crystal	symmetry	system	theory	electron work function [eV]
TiNi6Ge6	P6/mmm	(10-11) surface, 11.3 Å film	GGA-PBEsol	4.84
Zr3O(11-20) surface	P6_322	8.4 Å thin film	GGA-PBEsol	3.42